DFT results

r²SCAN run on Ga2AlB2P5 (#8) finished: calculated band gap = 1.0 eV
HSE06 run on 1T-titanium disulphide, Ru_Ti defect, substituted fraction x = 1/9 (remark: doubtful: the moment doesn't fit the electron count, so bands are partly filled on this k-mesh) finished: calculated electronic gap between occupied and empty levels = 0.000 eV, net spin magnetic moment per cell = 1.5 Bohr magnetons, largest atomic spin magnetic moment = 1.059 Bohr magnetons
MS-PBEl run on La2ScTe2S2(1 0 0) surface (#139), thickness t = 11.9 Å finished: workfunction = 2.9 eV
HSE06 run on Sr2Pd4Sn3As (#115), Sn_Pd^× defect (site 2 of 3), relative to the pure elements, supercell of 30 atoms (remark: doubtful: it includes the strain energy of another functional's geometry) finished: formation energy E_f = 1.0 eV
r²SCAN run on Ta3W4Cr(1 1 0) surface (#123), thickness t = 8.9 Å finished: mean NN distance = 2.653 Å, separation of the film's two opposite outermost atomic planes = 6.783 Å, shortest interatomic distance = 2.462 Å
HSE06 run on scandium monotelluride (#194), Br_Te defect (site 2 of 2), substituted fraction x = 1/16 finished: substitution energy E_sub = 1.1 eV
GGA-PBEsol run on RuCo2Al, thin film exposing the (110) face, ≈8 Å thick, Al → Ti substitution at the outermost Al sites finished: density of states within about 0.2 eV of the Fermi energy = 0.742 states/eV per atom, electron spin polarization in an energy window around EF = -17.74 %, largest atomic spin magnetic moment = 1.479 Bohr magnetons
MACE-MPA-0 (machine-learned potential) run on Zr4Ti7MnV4 (I4mm) finished: θD from elastic constants = 310.4 K
HSE06 run on PbSnS2 (#1), In_Sn defect (site 3 of 3), substituted fraction x = 1/6 finished: calculated electronic gap between occupied and empty levels = 0.000 eV
LDA run on CdTe (Pnma), (110) surface, 7.9 Å film (remark: doubtful: it includes the strain energy of another functional's geometry) finished: surface formation energy = 0.3 J/m²
HSE06 run on MgHfPt2Sb2 (Fdd2), neutral Hf vacancy, 24-atom cell, from the pure elements (remark: doubtful: it includes the strain energy of another functional's geometry) finished: formation energy E_f = 3.8 eV
GGA-PBEsol run on vacancy-ordered double perovskite Rb2SnCl6 (Fm-3m), Ba substituting for Rb, 1 in 8 finished: a = 10.04 Å, mean distance between the dopant and its 12 nearest neighbours = 3.403 Å, change in average atomic volume = -1.707 %
GGA-PBEsol run on In2HfSiO7 (#8) (remark: doubtful) finished: orientationally averaged effective hole mass (harmonic average) = 2.917 m₀
SevenNet-0 (machine-learned potential) run on Mg3Cd3SSe5 (Cm) finished: polycrystalline transverse sound velocity = 1.947 km/s, θD from elastic constants = 215.0 K
optPBE-vdW run on RhCo2(1 0 0) surface (#129), thickness t = 10.3 Å finished: density of states within about 0.2 eV of the Fermi energy = 1.389 states/eV per atom, electron spin polarization in an energy window around EF = -31.37 %, largest atomic spin magnetic moment = 1.827 Bohr magnetons
GGA-PBEsol run on ScZr2In3 (Cmmm), Ti substituting for Sc, 1 in 6 finished: density of states within about 0.4 eV of the Fermi energy = 0.796 states/eV per atom, electron spin polarization in an energy window around EF = -0.25 %, largest atomic spin magnetic moment = 0.069 Bohr magnetons